DFT results

## Cs2SnCl6(110)/BaSnO3(110) junction
r²SCAN+rVV10 with HSE06 band edges results
valence offset (film less substrate): -0.878 eV
conduction offset (film less substrate): 0.457 eV

## interface of In0.5Ga0.5As0.5Sb0.5 with In0.5Al0.5As0.5Sb0.5 grown on InAs(001)
HSE06 + spin-orbit coupling results
electron barrier from the first layer into the second: 0.458 eV
hole barrier from the first layer into the second: 0.222 eV
computed first layer's gap: 0.362 eV
computed second layer's gap: 1.04 eV

## cubic CdSe(110)/CsPbCl3(100) junction
r²SCAN+rVV10 with HSE06 band edges results
valence offset (film less substrate): -0.268 eV
conduction offset (film less substrate): -0.430 eV

## interface of Al0.1875Ga0.8125N with Al0.75Ga0.25N grown on GaN(0001)
HSE06 + spin-orbit coupling results
remark: this method failed a lab check: barrier for holes
hole barrier from the first layer into the second: 0.278 eV

## Ga8BiAs7 in F-43m
r2SCAN meta-GGA results
shear modulus: 43 GPa
Young's modulus: 107 GPa

## Ar(111)/GaSe(0001) (P63/mmc) junction
r²SCAN+rVV10 with HSE06 band edges results
valence offset (film less substrate): -5.56 eV
conduction offset (film less substrate): 3.05 eV

## Fm-3m TiN(100) on I-43m Ca4Al6O13(100)
r²SCAN+rVV10 results
remark: this method failed a lab check: work of separation
work of separation: 0.820 J/m²

## Fm-3m TiC(100) on C2/c LuNbO4(110)
r²SCAN+rVV10 results
shortest distance across: 2.12 Å
interface dipole: 1.20 eV